{"formula": "Lu2O2Te", "sg": "P-3m1", "case": "on the lattice of Lu2O2Se", "xc": "HISS+SOC", "computed band gap [eV]": 1.3}
{"formula": "LiNbO3-type zinc metagermanate", "case": "+1% uniaxial strain along [11-20]", "xc": "PBEsol+U", "computed band gap [eV]": 2.0}
{"formula": "BaSrLa2Se6", "sg": "Cm", "xc": "r²SCAN", "computed band gap [eV]": 2.6}
{"formula": "Ba2Ag3P", "sg": "Pmm2", "xc": "HSE06", "computed band gap [eV]": 0.0}
{"formula": "Al4PAs2Sb", "sg": "R3m", "case": "+3% uniaxial strain along [0001]", "xc": "LDA", "computed band gap [eV]": 0.3}
{"formula": "PtCu3", "sg": "Pm-3m", "case": "+1.2% biaxial strain in the (001) plane", "xc": "HSE06", "computed band gap [eV]": 0.0, "expt.": "unstrained PtCu3 (ordered L1_2, Pm-3m): band gap = 0 eV (metallic, no gap)"}
{"formula": "In5Ga2Sb7", "sg": "R3m", "xc": "LDA", "computed band gap [eV]": 0.0}
{"formula": "HgMg3S2Se2", "sg": "Pmm2", "xc": "HSE06", "computed band gap [eV]": 2.3}
{"formula": "CaYRh4", "sg": "F-43m", "xc": "r2SCAN+SOC", "computed band gap [eV]": 0.0}
{"formula": "MoSiC2", "sg": "R3m", "xc": "sX-LDA", "computed band gap [eV]": 0.0}
{"formula": "diyttrium carbide", "sg": "P-3m1", "xc": "r2SCAN+D3(BJ)-ATM", "computed band gap [eV]": 0.0, "expt.": "Y2C (R-3m): band gap = 0 eV (metallic, no gap)"}
{"formula": "stannite-type Cu2CdSiTe4", "case": "-3% uniaxial strain along [100], other dimensions held", "xc": "HSE06", "computed band gap [eV]": 1.3}